Computed values

ZnInGaO4 (R3m), La on In's site, ordered model, neutral, 1e20 defects/cm³; r2SCAN + T-matrix and Boltzmann transport (remark: this method missed its lab check; the real, disordered material conducts heat much less well); average phonon-defect scattering rate at 0.5 THz: 0.0086 ns⁻¹; average phonon-defect scattering rate at 1 THz: 0.19 ns⁻¹; average phonon-defect scattering rate at 1.5 THz: 31 ns⁻¹; average phonon-defect scattering rate at 2 THz: 5.9 ns⁻¹; average phonon-defect scattering rate at 3 THz: 31 ns⁻¹; average phonon-defect scattering rate at 4 THz: 46 ns⁻¹
one Mo atom on suspended single-layer 1H-WS2 with one O substituting for S on the upper side; rev-vdW-DF2 on r2SCAN+rVV10 geometries (remark: the same calculation in r2SCAN+rVV10 missed its lab check; a lower state that displaces an atom of the sheet isn't counted); Eb at the lowest-energy site, relative to the free atom (positive = bound): 2.41 eV; relative energy of the deepest site (zero: adatom on pristine sheet): -1.44 eV
dissociation of TiCl2Br⁻ into TiCl2 and Br⁻ in the gas phase; ωB97M-V//ωB97X-D3(BJ) (remark: not checked against measurements); energy of dissociation at 0 K: 2.68 eV
the aqueous cleavage of the Si-O bond of Si(CH3)(OH)2-OSi(OH)3 (a cluster model of a low-k organosilicate) by water (helped by H3PO4), 3 further explicit waters, etchant at 1 mol/L, direct path with no adduct; ωB97M-V/SMD//B3LYP-D4 (remark: this method missed its lab check; the change with temperature is unreliable); free energy of activation ΔG_act (80 °C, max. rise from reactants or any prior minimum): 99.0 kJ/mol; per-bond log10 TST rate (rate in s⁻¹) for 1 M etchant at T = 80 °C: -1.8; free energy of activation ΔG_act (160 °C, max. rise from reactants or any prior minimum): 118.5 kJ/mol; per-bond log10 TST rate (rate in s⁻¹) for 1 M etchant at T = 160 °C: -1.3
silanol-terminated SiO2 (α-cristobalite, (101) face) with 4.9 single ≡Si–OH sites per nm², S atom (bonded to O and Si of the surface) of reacted atomic S (turned into HOS (with OH from the slab, on Si)), adsorbed at a surface density of 0.61 × 10¹⁴ per cm²; r2SCAN ΔSCF on r2SCAN+rVV10 geometries (remark: not checked against measurements; other products may be lower); shift in S 2p3/2 core ionisation energy relative to sulfur attached to 2 H in H2S gas: -0.65 eV; initial-state part of BE(S 2p3/2) − BE(2p3/2 of S bonded to 2 H in H2S gas): 0.94 eV; S 2p3/2 final-state shift (screening part only) vs. S bonded to 2 H in H2S(g): -1.59 eV
the gas-phase ion-pair formation e⁻ + SiF3(dmp) → SiF2(dmp)⁺ + F⁻ + e⁻, dmp: 3-dimethylaminopropyl; B2GP-PLYP-D3(BJ)//ωB97X-D3(BJ) (remark: not checked against measurements); thermochemical threshold at 0 K: 7.82 eV
wurtzite GaN (P63mc), Li on Ga's site next to interstitial F, in its lowest form at each charge; HSE06 hybrid DFT (remark: the pair may not be bound; not checked against measurements); min eig(Pij), elastic dipole tensor, q = -3, EF − E_VBM = 0 (positive for expansion): 11.7 eV; middle of the three eigenvalues of the elastic dipole P, charge state q = -3, Fermi level pinned at the VBM, P > 0 for expansion: 13.0 eV; highest elastic dipole principal value for the defect with charge -3, Fermi level at the top of the valence band (expansion positive): 19.8 eV
gas-phase dissociative electron attachment e⁻ + SiH3(CH2Ph) → SiH2(CH2Ph)⁻ + H; ωB97M-V//ωB97X-D3(BJ) (remark: not checked against measurements); thermochemical threshold at 0 K: 2.41 eV